Calculated properties

[HSE] Mg-Hf-Zr-Pd compound MgHfZrPd [P4mm] (remark: doubtful: it includes the strain energy of another functional's geometry): formation energy = -0.48 eV per atom
[PET-OMat-S (machine-learned potential)] potassium barium phosphide KBaP [F-43m]: formation energy = -0.68 eV per atom
[GGA-PBEsol] cobalt palladium boride CoPdB2 [P21/c], 2 + 2 superlattice: formation energy = -0.16 eV per atom
[PET-OMat-S (machine-learned potential)] InScTeSe [Pm], 1 + 1 superlattice: formation energy = -1.02 eV per atom
[HSE] fergusonite LuNbO4 [C2/c]: formation energy = -3.26 eV per atom
[revTPSS] lanthanum nickel tin germanide LaNiSnGe [Cmcm] (remark: doubtful: it includes the strain energy of another functional's geometry): formation energy = -0.79 eV per atom
[TM] Pt-Ag compound PtAg3 [Pm-3m]: formation energy = 0.01 eV per atom
[GGA-PBEsol] MnSe [P63/mmc] (remark: not the ground state; doubtful): formation energy = -0.28 eV per atom [experimental value: MnSe (cubic, Fm-3m): formation enthalpy -149 kJ/mol (298 K)]
[r²SCAN] Sc-Ti-Ni-Pt compound Sc3TiNiPt [Pmma], 2 + 2 superlattice: formation energy = -0.55 eV per atom
[r²SCAN] InGaSe3 [R3m] (remark: doubtful: it includes the strain energy of another functional's geometry): formation energy = -0.67 eV per atom
[r²SCAN] Rb2Sn2AsBi [P3m1]: formation energy = -0.39 eV per atom
[LDA] manganese chromium boride MnCrB4 [P6/mmm], 2 + 2 superlattice (remark: doubtful): formation energy = -0.34 eV per atom